Crystal, Space group, Case, Functional, Result
Ti₂NbCu₁₂, I4/m, -, r2SCAN, electronic DOS in a window of about ±0.4 eV centered on the Fermi energy 0.542 states/eV per atom; mixing energy relative to NbCu₄ and TiCu₄ in the I4/m structure 5.641 meV/atom
La5Ga4Al, P4/mmm, "(101) surface, 10.9 Å film", r2SCAN, E_vac − EF 3.17 eV
FeCo₆Ga₃, P2₁/m, "(010) slab, 8.0 Å slab", r2SCAN, electronic DOS in a window of about ±0.2 eV centered on the Fermi energy 0.531 states/eV per atom; spin polarisation in the vicinity of the Fermi level -31.11 %; maximum local spin moment 3.138 μB
Y₂TiNbSi₂, P4̄m2, "neutral titanium antisite on the niobium site, simulation box of 24 atoms", r2SCAN, average outward movement of the atoms coordinating the defect site -0.005 Å; largest displacement of a host atom 0.007 Å
Rb2PuCl6, P-3m1, "Bi substituting for Pu, 16.7% Bi", PBEsol, computed largest gap near EF 0.316 eV; computed energy separation between the highest filled and lowest empty states 0.000 eV
Hf₃Ta₃W₂C₈, P2/m, -, r2SCAN, cell volume per atom 11.3 Å³/atom
Sn₅Si, Cmc2₁, -, PET-OMat-S (machine-learned potential), formation energy 0.13 eV atom⁻¹
Rh2Ga5, C2/c, "(001) surface, 10.7 Å film", HISS, electronic DOS in a window of about ±0.2 eV centered on the Fermi energy 0.223 states/eV per atom